Crystal & Symmetry & Theory & Mean distance from Al to its 8 nearest neighbours [Å] & Mean distance from Tl to its 8 nearest neighbours [Å] \\
\hline
Y2Ni6AlTl3 & C2/m & DFT-r2SCAN & 2.563 & 2.735 \\